Calculated properties

1. 2H-aluminum nitride, Hf–N defect pair (Hf_{Al}–N_{i}), charge state 0: DFT-r2SCAN (remark: such values missed their lab check, which had only other elements) Al 2p binding energy shift relative to defect-free bulk in the initial-state approximation (single atom 5.8 Å from the defect centre) 0.33 eV